First-principles data

When the band of the O-H stretch of OH bonded to Hf and In (mixed with the O-H stretch of OH bonded to Hf; one mode per cell) at the reacting site after the step Hf-O-H* + InMe3 → Hf-O-InMe2* + CH4 (earlier: HfCl4 binds at O-H and loses Cl as HCl, then H2O replaces the grafted group's Cl with OH, releasing HCl (three times)) on α-cristobalite SiO2(101) with 4.9 single silanols per nm² (1.6 nm² cell) is calculated with r2SCAN+rVV10 (remark: such values missed their lab check in r2SCAN+rVV10; the product may have lower forms), the harmonic wavenumber is 3854 cm-1, the anharmonic wavenumber (Morse estimate) is 3668 cm-1 and the harmonic wavenumber with D in place of H is 2807 cm-1.

We ran DFT (r2SCAN) on C on O's site next to Zn on Al's site in α-Al2O3 (R-3c) (charge +2, C1 symmetry, local vibrational mode: the 2nd highest of 2, an asymmetric O-C-O stretch) (remark: its lab check passed, but had no case like this) and found that its harmonic wavenumber is 934 cm-1 and its harmonic wavenumber (¹³C in place of ¹²C at the defect's C) is 916 cm-1.

When the band of the Hf-N stretch of N bonded to two C, Hf and Ru (mixed with the skeletal bend at N bonded to two C, Hf and Ru; one mode per cell) at the reacting site after the step Hf(NMe2)4 → Hf(NMe2)3* + NMe2* on Ru(0001) with hcp-site O at one-quarter-monolayer coverage in a (2×2) arrangement (cell covering 1.0 square nanometres) is calculated with DFT (PBEsol) (remark: such values missed their lab check in r2SCAN+rVV10; the product may have lower forms), the harmonic wavenumber is 508 cm-1.

We ran HSE06 at r2SCAN's lattice on a nearest-neighbor Beᵢ–B_Ga pair in wurtzite gallium nitride (P6₃mc, hexagonal) (charge +2, Cs symmetry, local vibrational mode: the 3rd highest of 13) and found that its harmonic wavenumber is 860 cm-1.

When a nearest-neighbor Ti_Si–Mg_Si pair in β-silicon nitride (charge -1, C1 symmetry, local vibrational mode: the highest of 4, mostly of atoms other than the defect's Mg) is calculated with DFT (r2SCAN), the harmonic wavenumber is 1204 cm-1 and the harmonic wavenumber (¹⁵N in place of ¹⁴N at an N 1.93 Å from the defect's Mg) is 1174 cm-1.

We ran rev-vdW-DF2 on the band of the Ge-H stretch of GeH bonded to three Si (one mode per cell) at the reacting site after the step NH3(g) → NH2* + H* (at neighbouring atoms of two dimers in one row (bare Ge and bare Ge)) on (2×1) reconstruction of clean Si(001) (cell covering 2.4 square nanometres) (remark: the product may have lower forms) and found that its harmonic wavenumber is 2013 cm-1.

When the band of the bend of OH bonded to Ga and In (the higher in wavenumber of 2 such; one mode per cell) at the reacting site after the step O-H* + O-Si(SiCl3)Cl2* → (O)2Si(SiCl3)Cl* + HCl (earlier: Si2Cl6 binds at O-H and loses Cl as HCl; SiCl3 = trichlorosilyl) on amorphous InGaZnO4 with 6.9 OH per nm² (1.2 nm² cell) is calculated with DFT (PBEsol) (remark: such values missed their lab check in r2SCAN+rVV10; one small patch, and a learned potential made the glass; another conformer than in r2SCAN+rVV10; the product may have lower forms), the harmonic wavenumber is 942 cm-1.

When the band of the antisymmetric Ru-O stretch of O bonded to Pt and Ru (one mode per cell) at the reacting site after the step RuO4 → RuO3* + O* on bare Pt(111) surface (cell covering 1.1 square nanometres) is calculated with DFT (PBEsol) (remark: such values missed their lab check in r2SCAN+rVV10; the product may have lower forms), the harmonic wavenumber is 722 cm-1.

We ran r2SCAN+rVV10 on the band of the in-plane vibration of H bonded to three Ir (the lower in wavenumber of 2 such; one mode per cell) at the reacting site before the step F* + H* → HF (earlier: HF dissociates at a bond to H) on bare Ir(111) surface (cell covering 1.0 square nanometres) (remark: such values missed their lab check in r2SCAN+rVV10) and found that its harmonic wavenumber is 670 cm-1 and its harmonic wavenumber with D in place of H is 474 cm-1.

When a nearest-neighbor Mg_Si–Ga_Si pair in 4H-silicon carbide (4H polytype, charge 0, Cs symmetry, local vibrational mode: the 3rd highest of 3, mostly of atoms other than the defect's Mg, in a phonon gap) is calculated with RPBE at r2SCAN's lattice (remark: its lab check passed, but had no case like this), the harmonic wavenumber is 642 cm-1.

We ran rev-vdW-DF2 on the band of the umbrella of CH3 bonded to Si (one mode per cell) at the reacting site after the step SiHMe3 → SiMe3* + H* on bare Mo(110) (1.1 nm² cell) (remark: such values missed their lab check in r2SCAN+rVV10; the product may have lower forms) and found that its harmonic wavenumber is 1212 cm-1.